Calculated properties

Compound & Symmetry & Case & Method & Remark & Result \\
\hline
iridium oxide & #136 & Fe_Ir & RPBE on r²SCAN geometries & - & atomic magnetic moment of iron 3.75 μB \\
bilayer of GaSe-type GaInS2 (S-Ga-In-S from the bottom) on GaSe-type GaInS2 (S-In-Ga-S from the bottom) in AbbA AccA stacking & - & sites lettered from the bottom, anions in capitals & LDA & not checked against measurements & energy vs. the AbbA BaaB stacking 63.09 meV per unit cell; spacing of the atomic planes bounding the van der Waals gap 3.724 Å \\
amorphous ternary oxide containing indium and zinc in a mole ratio of 1 to 2 & - & O atom (bonded to 3 In and 1 Zn; 3.29 Å from the defect) at an O vacancy holding one H (charge +1; as H on metal; the missing O was bonded to 1 In and 3 Zn; nearest metals Zn at 1.7 Å, In at 1.9 Å, Zn at 2.2 Å, Zn at 2.7 Å and In at 3.3 Å) & LAK on r²SCAN geometries & such values missed their lab check; a learned potential made the glass & ¹⁷O quadrupolar coupling constant C_Q -2.48 MHz \\
short-circuited Pt(111)/wurtzite Al0.86B0.14N(0001)/Pt(111) capacitor & - & 8 cation planes thick, ordered alloy with zigzag chains of the rarer cation, fcc Pt strained to fit the film, abrupt single-domain model & TASK on r²SCAN+rVV10 geometries & the same calculation in r2SCAN+rVV10 missed its lab check; an electrode reconstructed; includes any change in the interface's bonding & n-type Schottky barrier for P away from the electrode relative to P toward it 0.04 eV \\
a-InGaZnO4 obtained at a quenching rate of 3 K ps⁻¹ & - & Ga atom (neighbours O at 1.79, 1.84 and 1.84 Å; nearest metal Ga at 3.01 Å; 2.02 Å from the defect) with the most spin in its sphere at an O vacancy holding one H (charge 0; as H on metal; the missing O was bonded to 1 In, 1 Ga and 2 Zn; nearest metals Ga at 2.0 Å, In at 2.1 Å, Zn at 2.1 Å, Ga at 2.9 Å and Zn at 3.3 Å) & HSE06 on r²SCAN geometries & a learned potential made the glass; this form is never the stable one in HSE06 & s-orbital spin population in the atom's PAW sphere 0.064 electrons; α minus β p-electron population in the atom's PAW sphere 0.090 electrons; spin-up minus spin-down d occupation in the atom's PAW sphere 0.012 electrons \\
amorphous HfO2 between TaN(001) electrodes with 4.8 more O per nm² & - & O atom (bonded to 1 Hf at 1.98 Å and 3 Ta at 2.06 to 2.49 Å; 1.1 Å from the defect's centre; 1.2 Å outside the electrode's outer plane) at an N vacancy (0.3 Å outside the electrode's outer plane) in a stack & LAK ΔSCF on r²SCAN geometries & atoms' shifts narrowly missed their lab check; one small model of the interface; the stack has a lower, rebuilt form; includes a wider rearrangement of the stack; atoms move off their sites; the oxide's binding energies are probably too high & O 1s BE (vs. EF, calibrated to one measured line) 531.27 eV \\
amorphous ternary oxide containing gallium and zinc in a mole ratio of 5 to 1 & - & Ga atom (neighbours O at 1.84, 1.89, 1.92, 2.06 and 2.09 Å; nearest metal Ga at 2.88 Å; 2.98 Å from the defect) at an O vacancy (charge +1; the missing O was bonded to 4 Ga; nearest metals Ga at 1.8 Å, Ga at 2.0 Å, Ga at 2.2 Å, Ga at 2.4 Å and Ga at 3.0 Å) & HSE06 on r²SCAN geometries & not checked against measurements; a learned potential made the glass; this method's Ga and In couplings were 30 to 70% too small in two measured radicals; the isotropic part lacks core polarization; this form is never the stable one in HSE06 & ⁶⁹Ga isotropic hyperfine coupling constant 111 MHz; smallest-magnitude ⁶⁹Ga A-tensor principal value 107 MHz; principal ⁶⁹Ga HFCC (middle in magnitude) 107 MHz; principal ⁶⁹Ga HFCC (largest in magnitude) 117 MHz \\
added Mo atom in a-GeS2 & - & charge +3, Fermi level at mid-gap, mean over cells' lowest sites & r²SCAN+rVV10 on r²SCAN geometries & not checked against measurements; a learned potential made the glass; the guest binds to a flaw of the glass in some cells & E_sol (ref. bulk Mo) 2.29 eV; E_sol (ref. free Mo atom) -3.70 eV \\
gaseous NiCl2(OMe2) & - & name: dichloro(dimethyl ether)nickel & G0W0@ωB97X-D3(BJ)//ωB97X-D3(BJ) & not checked against measurements & ionisation energy of occupied level 7, counted from the highest, degenerate levels grouped 11.3 eV; ionisation energy of occupied level 8, counted from the highest, degenerate levels grouped 11.6 eV; ionisation energy of occupied level 9, counted from the highest, degenerate levels grouped 11.7 eV; ionisation energy of occupied level 10, counted from the highest, degenerate levels grouped 11.8 eV; ionisation energy of occupied level 11, counted from the highest, degenerate levels grouped 11.9 eV; ionisation energy of occupied level 12, counted from the highest, degenerate levels grouped 11.9 eV \\
HZO & #2 & Ca_Hf, an ordered alloy & r²SCAN & - & Ca–O nearest-neighbour bond length for charge 0 2.21 Å; off-center distance of the Ca dopant, charge state 0 0.15 Å; Ca–O nearest-neighbour bond length for charge -1 2.21 Å; off-center distance of the Ca dopant, charge state -1 0.05 Å; Ca–O nearest-neighbour bond length for charge -2 2.20 Å; off-center distance of the Ca dopant, charge state -2 0.05 Å \\
germanium & - & Al_Ge-C_Ge complex, in its lowest form at each charge & DD-r²SCAN & - & relaxation volume in charge state -1 with the Fermi level at the valence band maximum -26.0 Å^3; relaxation volume (charge state -1, electron reservoir at the CBM) -33.7 Å^3; gradient of formation energy against tensile biaxial strain, (001) plane, charge -1, p-type limit (EF at VBM) 156 meV/%; formation energy change per unit tensile strain under [110] uniaxial stress, q = -1, EF at the valence band maximum 76 meV/% \\
amorphous ternary oxide containing gallium and zinc in a mole ratio of 1 to 5 & - & Zn atom (bonded to 4 O at 1.89 to 2.03 Å), defect-free, quenched sample 6 & r²SCAN & such values missed their lab check; a learned potential made the glass & ⁶⁷Zn quadrupole coupling C_Q (eQV_zz/h) -21.8 MHz; η (EFG) 0.74 \\
H2O adsorbed on Ir(111) precovered with 1.9 hfac per nm² & - & 1.61 nm² cell, hfac: hexafluoroacetylacetonate & optB88-vdW//rev-vdW-DF2 & the same calculation in rev-vdW-DF2 missed its lab check on clean surfaces; the layer rearranges into a higher form than its reference, and a lower one may exist & adsorption energy E_ads (negative = bound) -0.86 eV \\
cubic ZnS:Al (F-43m) with Al_Zn on 1.56% of Zn sites, 4.0×10²⁰ cm⁻³ & - & periodic array of neutral dopants, at the undoped r2SCAN lattice, no spin-orbit coupling & LAK on r²SCAN geometries & not checked against measurements & M_rms·V_cell for dopant scattering of electrons (q = 0.51 Å⁻¹, states 0.81 eV from Ec) 84 eV Å³ \\
cristobalite-like GeSe2 & I-42d & Bi on Se's site & DD-RSH-CAM & spin-orbit coupling matters here, and is left out; a charge may not be stable; this method missed its lab check & ε(3+/1+) − Ev 0.22 eV; Ec − ε(3+/1+) 2.63 eV \\
unsaturated bond on a Si atom bonded to three other Si atoms, close to the interface of Al2O3 on Si(001) & - & 0.9 Å into the Si from interface 1, the upper (001) face of Si against Al2O3, total charge +1, reaction: Si-H → bare Si + H in a nearby bond & r²SCAN & one path at one site in one model; the products have a lower arrangement; the same calculation in HSE06 missed its lab check & energy of the final state relative to the neutral passivated site alone and a hole at the valence-band edge of Si 1.53 eV \\